{"formula": "Mo₂C", "sg": "Pbcn", "case": "vacancy-assisted silver migration, on Mo's site, paired with a vacancy of Mo, axes a < c < b", "xc": "r²SCAN", "remark": "not checked against measurements; activation energies built on it missed their lab check", "migration barrier (in all three dimensions) [eV]": 3.02, "top of the highest hop in which the guest moves (above the lowest guest-vacancy pair) [eV]": 1.30}
{"formula": "NbC", "sg": "Fm3̄m", "case": "vacancy-assisted silver migration, on C's site, paired with a vacancy of C", "xc": "PBEsol on r2SCAN geometries", "remark": "not checked against measurements; the ideal crystal is unstable in this method; activation energies built on it missed their lab check", "migration barrier (in all three dimensions) [eV]": 3.10, "top of the highest hop in which the guest moves (above the lowest guest-vacancy pair) [eV]": 2.96}
{"formula": "Ir", "sg": "Fm3̄m", "case": "vacancy-assisted beryllium migration, on Ir's site, paired with a vacancy of Ir", "xc": "r²SCAN", "remark": "not checked against measurements", "migration barrier (in all three dimensions) [eV]": 1.78, "top of the highest hop in which the guest moves (above the lowest guest-vacancy pair) [eV]": 0.21, "solute-vacancy binding energy (positive if they attract) [eV]": -0.06}
{"formula": "RuSi", "sg": "Pm3̄m", "case": "vacancy-assisted osmium migration, on Ru's site, paired with a vacancy of Ru", "xc": "optB86b-vdW on r2SCAN geometries", "remark": "not checked against measurements; sensitive to the numerical settings; activation energies built on it missed their lab check", "migration barrier (in all three dimensions) [eV]": 4.35, "top of the highest hop in which the guest moves (above the lowest guest-vacancy pair) [eV]": 4.35}
{"formula": "TiC", "sg": "Fm3̄m", "case": "vacancy-assisted palladium migration, on C's site, paired with a vacancy of C", "xc": "r²SCAN", "remark": "not checked against measurements; activation energies built on it missed their lab check", "migration barrier (in all three dimensions) [eV]": 2.77, "top of the highest hop in which the guest moves (above the lowest guest-vacancy pair) [eV]": 0.84}
{"formula": "body-centered cubic Ta", "case": "tantalum-vacancy-assisted migration of tantalum-site germanium, path: the lowest for long-range travel", "xc": "r²SCAN", "migration barrier [eV]": 0.92}
{"formula": "RhAl", "sg": "Pm3̄m", "case": "vacancy-assisted yttrium migration, on Rh's site, paired with a vacancy of Rh", "xc": "RPBE on r2SCAN geometries", "remark": "not checked against measurements; an upper bound; activation energies built on it missed their lab check", "migration barrier (in all three dimensions) [eV]": 3.33, "top of the highest hop in which the guest moves (above the lowest guest-vacancy pair) [eV]": 1.72}
{"formula": "OsAl", "sg": "Pm-3m", "case": "Hf migration by the vacancy mechanism, on Al's site, paired with a vacancy of Al", "xc": "optB86b-vdW on r2SCAN geometries", "remark": "not checked against measurements; activation energies built on it missed their lab check", "migration barrier (in all three dimensions) [eV]": 4.09, "top of the highest hop in which the guest moves (above the lowest guest-vacancy pair) [eV]": 4.09}
{"formula": "diffusion of the pair of substitutional Sn and a vacancy on Cu sites along the (211) twin boundary in θ-CuAl2", "xc": "r²SCAN", "remark": "not checked against measurements; the defect's lowest form includes an antisite, and might come apart; a path might leave an antisite behind; a lower path may exist", "migration barrier (along [01-1]) [eV]": 1.65, "migration barrier (in the plane, perpendicular to [01-1]) [eV]": 1.65, "migration barrier in the easiest direction minus the bulk's [eV]": 0.33, "migration barrier in the easiest direction minus the bulk's, plus the segregation energy [eV]": -0.32}
{"formula": "Ru₂Al₃", "sg": "I4/mmm", "case": "vacancy-assisted gold migration, starting from Au on Al's site and a vacancy of Al, whose lowest pair has Au moved to Ru's site", "xc": "optB86b-vdW on r2SCAN geometries", "remark": "not checked against measurements; an upper bound; activation energies built on it missed their lab check", "migration barrier (within the (001) plane) [eV]": 1.09, "upper bound on the migration barrier (in all three dimensions) [eV]": 2.41, "top of the highest hop in which the guest moves (above the lowest guest-vacancy pair) [eV]": 0.17}
{"formula": "Pd₂Si", "sg": "P6̄2m", "case": "tin hopping between interstitial positions", "xc": "optB86b-vdW on r2SCAN geometries", "remark": "not checked against measurements; a lower, disordered structure isn't counted", "migration barrier (along [001]) [eV]": 2.77, "migration barrier (in all three dimensions) [eV]": 2.92, "solution energy at the highest saddle (against bulk Sn) [eV]": 3.47}
{"formula": "MoSi₂", "sg": "I4/mmm", "case": "vacancy-assisted niobium migration, on Mo's site, paired with a vacancy of Mo", "xc": "optB86b-vdW on r2SCAN geometries", "remark": "not checked against measurements; a structure wasn't relaxed in its final electronic state; an upper bound; activation energies built on it missed their lab check", "migration barrier (within the (001) plane) [eV]": 5.94, "upper bound on the migration barrier (in all three dimensions) [eV]": 8.67, "top of the highest hop in which the guest moves (above the lowest guest-vacancy pair) [eV]": 5.31}
{"formula": "the Si adatom on Si-terminated C11b WSi2(001)", "case": "ideal cut, lowest-energy termination", "xc": "PBEsol", "remark": "the same calculation in r2SCAN missed its lab check on pure metals' adatoms; this ideal face wouldn't be stable in equilibrium", "migration barrier [eV]": 1.11}
{"formula": "α-quartz GeO2", "sg": "P3121", "case": "Cl migration by the vacancy mechanism, path: the lowest for long-range travel along one line, on O's site, paired with a vacancy of O, charge +3", "xc": "PBEsol", "remark": "the pair may not be bound; not checked against measurements", "migration barrier [eV]": 2.18}
{"formula": "Ta2C", "sg": "P-3m1", "case": "Rh migration by the vacancy mechanism, on Ta's site, paired with a vacancy of Ta", "xc": "r²SCAN", "remark": "not checked against measurements; activation energies built on it missed their lab check", "migration barrier (within the (001) plane) [eV]": 3.24, "upper bound on the migration barrier (in all three dimensions) [eV]": 5.64, "top of the highest hop in which the guest moves (above the lowest guest-vacancy pair) [eV]": 3.07}
{"formula": "VN", "sg": "P6̄m2", "case": "vacancy-assisted silver migration, on V's site, paired with a vacancy of V", "xc": "r²SCAN", "remark": "not checked against measurements; a structure wasn't relaxed in its final electronic state; activation energies built on it missed their lab check", "migration barrier (within the (001) plane) [eV]": 2.59, "upper bound on the migration barrier (in all three dimensions) [eV]": 2.85, "top of the highest hop in which the guest moves (above the lowest guest-vacancy pair) [eV]": 1.63}
{"formula": "ZrC", "sg": "Fm3̄m", "case": "antimony hopping between interstitial positions", "xc": "PBEsol on r2SCAN geometries", "remark": "not checked against measurements", "migration barrier (in all three dimensions) [eV]": 4.47, "solution energy at the highest saddle (against bulk Sb) [eV]": 12.70, "energy of the true interstitial above the lowest form, where it takes a host atom's site [eV]": 3.01, "migration barrier as a true interstitial, never resting on a host atom's site [eV]": 1.45}
{"formula": "NbAl₃", "sg": "I4/mmm", "case": "vacancy-assisted scandium migration, on Al's site, paired with a vacancy of Al", "xc": "RPBE on r2SCAN geometries", "remark": "not checked against measurements; activation energies built on it missed their lab check", "migration barrier (within the (001) plane) [eV]": 1.15, "upper bound on the migration barrier (in all three dimensions) [eV]": 1.60, "top of the highest hop in which the guest moves (above the lowest guest-vacancy pair) [eV]": 0.28}
{"formula": "HfB₂", "sg": "P6/mmm", "case": "tantalum hopping between interstitial positions", "xc": "PBEsol on r2SCAN geometries", "remark": "not checked against measurements; a lower path may be missing", "migration barrier (within the (001) plane) [eV]": 1.65, "upper bound on the migration barrier (in all three dimensions) [eV]": 2.20, "migration barrier as a true interstitial, never resting on a host atom's site [eV]": 1.85}
{"formula": "TiSi", "sg": "Pnma", "case": "vacancy-assisted yttrium migration, on Ti's site, paired with a vacancy of Ti, axes b < c < a", "xc": "optB86b-vdW on r2SCAN geometries", "remark": "not checked against measurements; activation energies built on it missed their lab check", "migration barrier (along [010]) [eV]": 3.24, "upper bound on the migration barrier (in all three dimensions) [eV]": 3.72, "top of the highest hop in which the guest moves (above the lowest guest-vacancy pair) [eV]": 2.89}
{"formula": "cubic Sc2O3", "sg": "Ia-3", "case": "Zn migration by the interstitial mechanism, path: the lowest for long-range travel, charge +2", "xc": "PBEsol", "remark": "not checked against measurements", "migration barrier [eV]": 0.74, "migration volume (positive if pressure raises the barrier) [Å³]": 5.1, "slope of the migration barrier with tensile biaxial strain in the (001) plane (minimum over orientations) [meV/%]": -95, "slope of the migration barrier with tensile biaxial strain in the (001) plane (maximum over orientations) [meV/%]": -33, "slope of the migration barrier with tensile strain under uniaxial stress along [110] (minimum over orientations) [meV/%]": -79, "slope of the migration barrier with tensile strain under uniaxial stress along [110] (maximum over orientations) [meV/%]": 39}
{"formula": "Zr", "sg": "P63/mmc", "case": "In migration by the vacancy mechanism, on Zr's site, paired with a vacancy of Zr", "xc": "optB86b-vdW on r2SCAN geometries", "remark": "not checked against measurements", "migration barrier (within the (001) plane) [eV]": 0.76, "upper bound on the migration barrier (in all three dimensions) [eV]": 0.83, "top of the highest hop in which the guest moves (above the lowest guest-vacancy pair) [eV]": 0.76, "solute-vacancy binding energy (positive if they attract) [eV]": 0.04}
{"formula": "MoC", "sg": "P6̄m2", "case": "vacancy-assisted lithium migration, on Mo's site, paired with a vacancy of Mo", "xc": "RPBE on r2SCAN geometries", "remark": "not checked against measurements; activation energies built on it missed their lab check", "migration barrier (within the (001) plane) [eV]": 2.45, "upper bound on the migration barrier (in all three dimensions) [eV]": 3.25, "top of the highest hop in which the guest moves (above the lowest guest-vacancy pair) [eV]": 0.84}
{"formula": "ZrB2", "sg": "P6/mmm", "case": "La migration by the vacancy mechanism, on Zr's site, paired with a vacancy of Zr", "xc": "RPBE on r2SCAN geometries", "remark": "not checked against measurements; activation energies built on it missed their lab check", "migration barrier (within the (001) plane) [eV]": 5.65, "upper bound on the migration barrier (in all three dimensions) [eV]": 8.69, "top of the highest hop in which the guest moves (above the lowest guest-vacancy pair) [eV]": 3.19}
{"formula": "TiN", "sg": "Fm-3m", "case": "Rh migration by the vacancy mechanism, on N's site, paired with a vacancy of N", "xc": "PBEsol on r2SCAN geometries", "remark": "not checked against measurements; activation energies built on it missed their lab check", "migration barrier (in all three dimensions) [eV]": 3.36, "top of the highest hop in which the guest moves (above the lowest guest-vacancy pair) [eV]": 1.15}
{"formula": "HfN", "sg": "Fm3̄m", "case": "vacancy-assisted vanadium migration, on Hf's site, paired with a vacancy of Hf", "xc": "r²SCAN", "remark": "not checked against measurements; activation energies built on it missed their lab check", "migration barrier (in all three dimensions) [eV]": 4.10, "top of the highest hop in which the guest moves (above the lowest guest-vacancy pair) [eV]": 3.38}
{"formula": "diffusion of the pair of substitutional P and a vacancy on Ti sites along the (113) twin boundary in C54 TiSi2", "case": "with a the shortest axis and c the longest", "xc": "r²SCAN", "remark": "not checked against measurements; a lower path may exist", "migration barrier (along [1-10]) [eV]": 3.62}
{"formula": "NbB₂", "sg": "P6/mmm", "case": "vacancy-assisted aluminum migration, on Nb's site, paired with a vacancy of Nb", "xc": "PBEsol on r2SCAN geometries", "remark": "not checked against measurements; activation energies built on it missed their lab check", "migration barrier (within the (001) plane) [eV]": 5.51, "upper bound on the migration barrier (in all three dimensions) [eV]": 8.41, "top of the highest hop in which the guest moves (above the lowest guest-vacancy pair) [eV]": 1.44}
{"formula": "diffusion of the pair of substitutional Mo and a vacancy on Ni sites along the Σ5 (310)[001] symmetric tilt grain boundary in CsCl-type NiAl", "xc": "PBEsol", "remark": "not checked against measurements; a path might leave an antisite behind; may depend on the cell's width; a lower path may exist", "migration barrier (along [1-30]) [eV]": 3.91, "migration barrier in the easiest direction minus the bulk's [eV]": -0.36, "migration barrier in the easiest direction minus the bulk's, plus the segregation energy [eV]": -1.41}
{"formula": "WC", "sg": "P6̄m2", "case": "tantalum hopping between interstitial positions", "xc": "PBEsol on r2SCAN geometries", "remark": "not checked against measurements; a lower path may be missing", "migration barrier (in all three dimensions) [eV]": 4.04, "solution energy at the highest saddle (against bulk Ta) [eV]": 15.12, "migration barrier as a true interstitial, never resting on a host atom's site [eV]": 3.32}
{"formula": "IrO₂", "sg": "P4₂/mnm", "case": "vacancy-assisted palladium migration, on Ir's site, paired with a vacancy of Ir", "xc": "r²SCAN", "remark": "not checked against measurements; a structure wasn't relaxed in its final electronic state; activation energies built on it missed their lab check", "migration barrier (along [110]) [eV]": 4.57, "upper bound on the migration barrier (in all three dimensions) [eV]": 4.62, "top of the highest hop in which the guest moves (above the lowest guest-vacancy pair) [eV]": 3.45}
{"formula": "θ-Al2O3", "sg": "C2/m", "case": "Ta migration by the interstitial mechanism, path: the lowest for long-range travel along one line, charge +2", "xc": "DD-r2SCAN", "remark": "not checked against measurements", "migration barrier [eV]": 1.70}